1. Cd2SnSiBi4 (I-42m, No. 121): DFT-r2SCAN density of states within about 0.2 eV of the Fermi energy 0.216 states/eV per atom
2. GaAlO2 (R-3m), +2.4% uniaxial strain along [1-100], other dimensions held: r2SCAN+D4 density of states within about 0.2 eV of the Fermi energy 0.017 states/eV per atom
3. MgYScPt2 (I-4m2, No. 119), +0.5% biaxial strain in the (001) plane: DFT-r2SCAN density of states within about 0.2 eV of the Fermi energy 0.678 states/eV per atom, elastic strain energy 0.424 meV atom⁻¹, mean biaxial stress (tension positive) 0.620 GPa
4. PtPd2 (I4/mmm): DFT (LDA) density of states within about 0.2 eV of the Fermi energy 1.982 states/eV per atom, average vF 3.042 10⁵ m/s